First-principles data

1. AlB5P4As2 (space group P3m1), neutral As vacancy (3-fold site), 36-atom cell: GGA-PBEsol density of states within about 0.4 eV of the Fermi level 0.126 states/eV per atom
2. Ti2InS (space group R3m, rhombohedral), O_S defect, 1 of 7 replaced: BLYP density of states within about 0.4 eV of the Fermi level 0.724 states/eV per atom
3. Ca2Ir3Si (space group R-3m, rhombohedral), Va_Ca^{×} defect, 24 atoms/cell: GGA-PBEsol density of states within about 0.4 eV of the Fermi level 0.792 states/eV per atom
4. Ca2ScAg3 (space group P4/mmm, tetragonal), Pd_Ag defect (13-fold site), 16.7% Pd-doped: WC+SOC (remark: doubtful: the k-mesh, or the interpolation on it, may be too coarse) density of states within about 0.4 eV of the Fermi level 0.667 states/eV per atom
5. Sr2CaPt7Al2 (space group C2/m, monoclinic): r²SCAN density of states within about 0.4 eV of the Fermi level 0.379 states/eV per atom
6. CsK2OsO4 (space group I-4m2, tetragonal), Ir_Os defect, 1 of 4 replaced: GGA-PBEsol (remark: doubtful: two programs disagree under PBEsol) density of states within about 0.4 eV of the Fermi level 0.438 states/eV per atom, net spin moment of the cell 5 μB, largest spin moment on one atom 0.953 μB
7. MnIr3 (space group P-6m2), Cu substituting for Mn, 1 in 9: GGA-PBEsol density of states within about 0.4 eV of the Fermi level 1.003 states/eV per atom
8. nickel trialuminide (NiAl3) (space group Pmmm, orthorhombic): LDA density of states within about 0.4 eV of the Fermi level 0.394 states/eV per atom
9. Sc4SbTe3 (space group C2/m), I substituting for Te (site 1 of 2), 1 in 18: GGA-PBEsol density of states within about 0.4 eV of the Fermi level 0.681 states/eV per atom
10. Au6AgSn5 (space group Pm): GGA-PBEsol density of states within about 0.4 eV of the Fermi level 0.357 states/eV per atom
11. Nb2MoSe6 (space group P-1, triclinic): SCAN+rVV10 density of states within about 0.4 eV of the Fermi level 0.331 states/eV per atom
12. La9In3C2 (space group P-3m1, trigonal): vdW-DF2 density of states within about 0.4 eV of the Fermi level 0.917 states/eV per atom
13. LaAu2AgAl2 (space group P-3m1, trigonal): r²SCAN density of states within about 0.4 eV of the Fermi level 0.451 states/eV per atom
14. Sc8SnSb5 (space group I-4, tetragonal): TM density of states within about 0.4 eV of the Fermi level 0.921 states/eV per atom
15. SrPd2Bi2 (space group P-1, triclinic), Pd_i^{×} defect, 30 atoms/cell: HSE06 density of states within about 0.4 eV of the Fermi level 0.373 states/eV per atom
16. Ag2InGa2Sn3 (space group C222, orthorhombic): HSE06 (remark: doubtful: it relaxed to a cell whose proportions differ from the given one's by over 8%) density of states within about 0.4 eV of the Fermi level 0.353 states/eV per atom, energy of mixing from Ag2In3Sn3 and Ag2Ga3Sn3 in the C222 structure -1.328 meV/atom
17. Mg14AlSn (space group P312), neutral Mg vacancy (next to 1 Al, 10 Mg and 1 Sn), 48-atom cell: HSEsol density of states within about 0.4 eV of the Fermi level 0.389 states/eV per atom
18. MnFe6Co (space group I4/mmm, tetragonal), Ru_Fe defect (next to 8 Fe), 1 of 24 replaced: r²SCAN (remark: doubtful) density of states within about 0.4 eV of the Fermi level 0.596 states/eV per atom, spin polarisation near the Fermi level -22.25 %, net spin moment of the cell 74.48 μB, largest spin moment on one atom 3.381 μB
19. Ca2Ag2AlGa5 (space group Amm2, orthorhombic): r²SCAN density of states within about 0.4 eV of the Fermi level 0.330 states/eV per atom, energy of mixing from CaAgGa3 and CaAgAl3 in the I4mm structure 17.13 meV/atom
20. Cu3SbSe4 (space group Pmn21, orthorhombic), P_Se defect (site 1 of 3), 1 of 16 replaced: r²SCAN density of states within about 0.4 eV of the Fermi level 0.339 states/eV per atom
21. Pt4Pd5Ge4 (space group P-1): HISS density of states within about 0.4 eV of the Fermi level 0.234 states/eV per atom
22. Sc4BiS2 (space group P21/m, monoclinic): LDA density of states within about 0.4 eV of the Fermi level 0.626 states/eV per atom
23. ScNbPd6 (space group P4/mmm, tetragonal), Pt_Pd defect (next to 4 Nb and 8 Pd), 1 of 24 replaced: r2SCAN+rVV10 density of states within about 0.4 eV of the Fermi level 0.381 states/eV per atom
24. CaW2B6 (space group Immm, orthorhombic), Ca_W^{×} defect, 27 atoms/cell: rMS-RPBEl density of states within about 0.4 eV of the Fermi level 0.223 states/eV per atom